scheelite-type CaZnF₄ by HSE -> energy of formation -3.28 eV per atom
orthorhombic SmIrIn₂ [Cmcm] by r²SCAN -> energy of formation -0.68 eV per atom
monoclinic Cu₂ZnSnTe₂Se₂ [C2] by HSE06+D3 -> energy of formation -0.36 eV per atom
rhombohedral LiDySe₂ [R-3m] by r2SCAN+rVV10 -> energy of formation -1.96 eV per atom
Ru2Ir3 [C2/c] by r²SCAN -> energy of formation -0.03 eV per atom
tetragonal FePd₂ [I4/mmm] by r²SCAN -> energy of formation -0.16 eV per atom
monoclinic La₂₄ThTi₁₁O₆₀ [Pm] by r²SCAN -> energy of formation -3.68 eV per atom
monoclinic Zn₃Se₂S [Cc] by r²SCAN -> energy of formation -0.89 eV per atom